Computed values

formula & symmetry & case & functional & remark & result \\
\hline
gas-phase ligand exchange Ru(C2H5)Cp(CO)2 + SiH2Cl2 → RuHCp(CO)2 + SiHCl2CH2CH3 & - & - & ωB97X-D3(BJ) & - & activation entropy at 298 K and 1 bar relative to the separated reactants on the singlet surface -192.1 J/(mol K); zero-point vibrational energy contribution to the enthalpy of activation from separated reactants along the singlet path 1.6 kJ/mol \\
C$_{2}$H$_{4}$* → 2 CH$_{2}$* on Si-terminated TaSi$_{2}$(10$\bar{1}$2) & - & - & optB88-vdW//rev-vdW-DF2 & not checked against measurements; the surface itself rearranges & surface reaction energy ΔE, each adsorbate in its own cell -0.30 eV \\
Ge-I & - & H in an interstitial position next to a substitutional C atom, experimental lattice constants, q = -1 & r2SCAN & - & average partial charge from Bader analysis of 3 germanium atoms 2.1 Å away from the defect center 0.36 e; average partial charge from Bader analysis of 4 germanium atoms 3.2 Å away from the defect center -0.02 e; average partial charge from Bader analysis of 3 germanium atoms 3.8 Å away from the defect center -0.01 e; average partial charge from Bader analysis of 4 germanium atoms 4.0 Å away from the defect center 0.00 e; average partial charge from Bader analysis of 3 germanium atoms 4.9 Å away from the defect center -0.02 e; Q_Ge (Bader, single atom at r = 5.3 Å from the defect centre) -0.01 e \\
HfZrO4 & Pc & Sr on Hf's site, polar orthorhombic phase, Hf and Zr in alternate (001) planes, charge -2 & r2SCAN & such values missed their lab check, which had only other elements & mean Zr 3d BE shift vs. defect-free bulk in the initial-state approximation (2 atoms 3.5 Å from the defect centre, lower-valued of 2 groups at this distance) -0.43 eV; initial-state Zr 3d core-level binding energy shift relative to the pristine crystal, averaged over 2 atoms at 3.5 Å from the defect center (higher value of 2 inequivalent site types at that distance) -0.30 eV; initial-state ΔBE(Zr 3d) vs. defect-free crystal (single atom at r = 3.7 Å from defect center) -0.53 eV \\
dried a-SiO$_{2}$ slab with a free OH coverage of 1.4 nm⁻² and strained Si exposed at the surface & - & surface Si atom (bonded to 4 O, and to O of the adsorbate; 1.5 Å below the adsorbate-free surface's top heavy atom) beside intact adsorbed acetone, surface coverage 0.69 nm⁻² & r2SCAN+rVV10 & one small patch, and a learned potential made the glass; the surface is metastable, as it has a lower form; at best metastable, as a reacted form is lower & smallest bonded Si–O distance 1.69 Å; longest Si-O bond distance 1.74 Å; Si(surface)-O(adsorbate) bond distance 1.82 Å \\
atomic N adsorbed on clean Si(100)-p(2×2) with buckled dimers & - & coverage of 0.85 nm⁻² & r2SCAN+rVV10 in VASP & this method missed its lab check & adsorption energy (negative if bound) -5.26 eV; adsorption energy per half N$_{2}$ molecule consumed, free N$_{2}$ as reference -0.48 eV \\
the gas-phase reaction Al(dmap)I2 → Al(CH3NCH2CH(CH3)O)I2 + CH3 & - & dmap: 1-dimethylamino-2-propoxide & a collision-limit estimate on CCSD(T)//PBE0-D3(BJ) with Lindemann falloff & not checked against measurements & log10 of the upper limit to the rate constant in s⁻¹ at 300 °C in 100 Pa of N$_{2}$ -10.4 \\
H interstitial in 3:1:2 (In:Ga:Zn) amorphous In-Ga-Zn oxide & - & 168-atom cell, configuration 4, Fermi energy at the conduction band edge, ½H$_{2}$ reference & HSE06 & a learned potential made the glass; not checked against measurements; includes a lasting rearrangement of the glass & formation energy of a hydroxyl with two nearby trapped electrons at the most stable site in charge state -1 0.09 eV \\
reaction Co(iPr-dad)2* → Co(CH3CH(CH3)NCHCHNC(CH3)CH3)(iPr-dad)* + H* on Al/Co-terminated CoAl(110) & - & iPr-dad: 1,4-diisopropyl-1,4-diazabutadiene & optB88-vdW//rev-vdW-DF2 & this method puts whole depositions too far uphill; the program warned about an electronic state & surface reaction energy ΔE, each adsorbate in its own cell -1.97 eV \\
W(NtBu)2(NMe2)2 adsorbed on a free monolayer of h-BN & - & coverage 0.74 per nm², intact & HSE06-D3//r2SCAN+rVV10 & not checked against measurements & adsorption energy (negative if bound) -0.88 eV \\
bare TiN(100) surface & - & N atom (in C2H6N; bonded to 2 C, and to Ti of the surface) of the adsorbed product of the step Hf(NMe2)4 → Hf(NMe2)3* + NMe2*, surface coverage 0.86 nm⁻² & r2SCAN ΔSCF on r2SCAN+rVV10 geometries & not checked against measurements; the program warned about the relaxation's electronic state; the product may have lower forms; the hole is probably overscreened in this small cell & N 1s core-electron binding energy shift (ΔCEBE) from N attached to 2 C and one Hf in an isolated Hf(NMe2)4 molecule after adding the work function of the surface without adsorbate -2.24 eV; final-state (screening) part of the N 1s shift (relative to N bonded to 2 C and Hf in gaseous Hf(NMe2)4, after adding the adsorbate-free surface's work function) -2.08 eV \\
aqueous Si-Si cleavage reaction between HF and the Si(SiH$_{3}$)(OH)$_{2}$-SiH$_{3}$ cluster model of silicon & - & extra explicit waters: 3, etchant: 1 M, mechanism: associative & DLPNO-CCSD(T)/CBS//B3LYP-D4 plus ωB97M-V/SMD solvation & this method missed its lab check & G(reactant complex) − G(separated reactants) at 25 °C 20.8 kJ/mol; ΔG(separated reactants → TS1) for Si-F formation with 2 H transfers at 25 °C 71.6 kJ/mol; Gibbs free energy of the intermediate (adduct) relative to the separated reactants at 25 °C 47.7 kJ/mol; ΔG(TS2) vs. separated reactants (Si–Si cleavage, 2 H transfers, 25 °C) 82.8 kJ/mol; ΔG$_{PC}$ relative to isolated reactants (T = 25 °C) -113.3 kJ/mol \\
RuO(C$_{6}$H$_{6}$)* → RuO* + C$_{6}$H$_{6}$* on Ru(10$\bar{1}$5) & - & - & harmonic transition-state theory on r2SCAN+rVV10//rev-vdW-DF2 & the same calculation in rev-vdW-DF2 missed its lab check on barriers; a bond is so stretched that an adsorbate may be little more than its pieces & base-10 logarithm of the forward reaction rate constant in s⁻¹ at 200 °C 9.7; base-10 logarithm of the forward reaction rate constant in s⁻¹ at 300 °C 10.3; base-10 logarithm of the forward reaction rate constant in s⁻¹ at 400 °C 10.8 \\
low-density amorphous structure of InGaZnO$_{4}$ at 4.75 grams per cubic centimetre & - & O atom (bonded to 2 In, 1 Ga and 1 Zn at 2.00 to 2.17 Å), pristine structure from quench run 5 & LAK on r2SCAN geometries & such values missed their lab check; a learned potential made the glass & NQCC C_Q for ¹⁷O 1.71 MHz \\
C dangling bond (backed by three Si) with added NH2 near the interface of SiO2 on the polar faces of 4H-SiC & - & 0.9 Å deep in 4H-SiC, interface 2, C-face (000$\bar{1}$) 4H-SiC/SiO$_{2}$ & TASK & one site in one model; a lower structure may be missing; the same calculation in HSE06 missed its lab check & ε(+1/0) − E$_{VBM}$, 4H-SiC 0.33 eV \\
the reaction C2H2* → 2 CH* on Si/Ti-terminated Ti5Si3(0001) & - & - & RPBE//rev-vdW-DF2 & the saddle has no imaginary mode on a rigid slab; its magnetic state may differ from rev-vdW-DF2's; the program warned about an electronic state; the barrier may be too low, as DFT didn't follow the whole path & E$_{a}$,app (from the gas-phase reactant) -1.67 eV \\
the aqueous conversion of [In(C6H6O7)(H2O)4]⁺ (capped trigonal prismatic, singlet, ligand bound by 1 alcohol OH and 2 carboxyl O, protonated at carboxyl O and coordinated alcohol O) to [In(C6H6O7)(H2O)3]⁺ (octahedral, singlet, ligand bound by 1 alcohol OH and 2 carboxyl O, protonated at carboxyl O and coordinated alcohol O) & - & balanced by liquid water; ligand, in any protonation state: citrate & ωB97M-V/SMD//B3LYP-D4 with 12 explicit outer waters and a learned potential's vibrations & not checked against measurements; unsure by about 10 kJ/mol & standard-state Gibbs free energy change (25 °C) 19.0 kJ/mol \\
thermal ALD cycle for NiSi$_{2}$ on the Si-terminated (111) face of NiSi$_{2}$ (first half-cycle Ni(acac)2, second half-cycle SiH$_{3}$CH$_{3}$) & - & doses: 10 Pa for 2 s then 100 Pa for 10 s, with 5 s purges, acac: acetylacetonate & a mean-field microkinetic model on RPBE//rev-vdW-DF2 (worse than guessing on published processes) & this model missed its lab check; the model has no sink for the precursor's carbon, so any that stays limits growth; saturation is unsure, as dense layers rebuild the surface; no growth of NiSi2; that may be false, as this functional puts deposition too far uphill & net Ni loading per cycle at T = 100 °C 0.00 atoms/nm²; net Si loading per cycle at T = 100 °C 0.00 atoms/nm²; net Ni loading per cycle at T = 200 °C 0.00 atoms/nm²; net Si loading per cycle at T = 200 °C 0.00 atoms/nm²; net Ni loading per cycle at T = 300 °C 0.00 atoms/nm²; net Si loading per cycle at T = 300 °C 0.00 atoms/nm² \\
gas-phase reaction Ru(C2H5)Cp(CO)2 + cyclo[NHSiH2NHSiH2] → Ru(cyclo[NSiH2NHSiH2])Cp(CO)2 + C2H6 & - & second reactant: a molecular model of a silazane ring of two Si; surface modeled: silicon nitride & transition-state theory with Eckart tunneling on ωB97M-V//ωB97X-D3(BJ) & not checked against measurements; a structure keeps a stray imaginary mode & log10 of the high-pressure-limit rate constant (cm³ molecule⁻¹ s⁻¹) at 100 °C -46.5; log10 of the high-pressure-limit rate constant (cm³ molecule⁻¹ s⁻¹) at 200 °C -40.0; log10 of the high-pressure-limit rate constant (cm³ molecule⁻¹ s⁻¹) at 300 °C -35.7; log10 of the high-pressure-limit rate constant (cm³ molecule⁻¹ s⁻¹) at 400 °C -32.6 \\
interstitial C at the coincidence interface of Si-terminated CoSi2(111) with two sheets of graphene & - & solute coverage of one atom per 1.10 nm², surface unit cells matched 3:7, relative rotation 10.9°, 0.1% and 0.1% strain on graphene & r2SCAN+rVV10 & the same calculation in r2SCAN missed its lab check; an idealized interface, with no sites tried inside the graphene & Rice-Wang change in work of separation per solute atom, solute on the CoSi$_{2}$ fracture surface (negative if embrittling) 0.02 eV; solute-induced change in the work of separation per unit area, with the solute left on the CoSi$_{2}$ fracture surface 0.00 J m-2 \\
the reaction CH2CHCH2* → CH2CCH2* + H* on Ir(211) & - & - & harmonic transition-state theory on rev-vdW-DF2 & this method missed its lab check on barriers & base-10 logarithm of the forward reaction rate constant in s⁻¹ at 200 °C 6.2; base-10 logarithm of the forward reaction rate constant in s⁻¹ at 300 °C 7.2; base-10 logarithm of the forward reaction rate constant in s⁻¹ at 400 °C 8.0; log10 k$_{b}$ (s⁻¹ per site, unit coverages) at 300 °C 7.9 \\
monoclinic P21/c ZrO$_{2}$ with 6.25% cation-site Ga doping and 1.56% of O sites vacant for charge compensation & - & ε$_{xx}$ = ε$_{yy}$ = -1% referred to the polar phase's (001) plane, this phase's own lowest-energy orientation, one SQS realization, Zr$_{30}$Ga$_{2}$O$_{63}$ & r2SCAN+rVV10 & not checked against measurements & shortest pseudocubic lattice parameter 5.000 Å; middle pseudocubic lattice parameter 5.208 Å; longest pseudocubic lattice constant 5.322 Å \\
bare Cu(100) & - & ordered monolayer of the amine C8H19N (R-NH2 → RNH2*, R = octyl), 4.51 molecules per nm², 2 per cell & optB88-vdW on rev-vdW-DF2 geometries & not checked against measurements; noisy by about 0.05 eV & bare-surface work function Φ$_{0}$ 4.83 eV \\
H interstitial in 1:1:2 (In:Ga:Zn) amorphous In-Ga-Zn oxide & - & 162-atom cell, configuration 6, Fermi energy at the conduction band edge, ½H$_{2}$ reference & HISS & a learned potential made the glass; not checked against measurements; includes a lasting rearrangement of the glass & formation energy of a hydroxyl with two nearby trapped electrons at the most stable site in charge state -1 -0.28 eV \\